DFT results

Q: What does r2SCAN give for BaPt2Si (P63/mmc, No. 194)?
A: The near-Fermi-level density of states (DOS, window half-width ≈ 0.2 eV) is 0.472 states/eV per atom, the Voigt–Reuss–Hill shear modulus is 25.70 GPa, the Young's modulus (Voigt–Reuss–Hill average) is 70.26 GPa, the elastic stiffness constant C11 is 142.7 GPa, the elastic stiffness constant C12 is 86.55 GPa and the elastic stiffness constant C13 is 57.84 GPa.

Q: What does SevenNet-l3i5 (machine-learned potential) give for Sc3Ga2N5 (I-4m2, No. 119) (constrained to the In3Ga2N5 lattice)?
A: The Voigt–Reuss–Hill shear modulus is 56.09 GPa, the Young's modulus (Voigt–Reuss–Hill average) is 146.8 GPa, the elastic stiffness constant C11 is 223.1 GPa, the elastic stiffness constant C12 is 54.78 GPa, the elastic stiffness constant C13 is 101.9 GPa and the elastic stiffness constant C33 is 190.8 GPa.

Task: estimate the PBEsol result for Cs2SnH5F (I4mm, No. 107).
Answer: median optical transition energy 7.396 eV and hole effective mass m_h* harmonically averaged over directions 1.341 m₀

Task: estimate the HSE06 result for Na3YCl6 (R-3, No. 148).
Answer: calculated bandgap energy 6.90 eV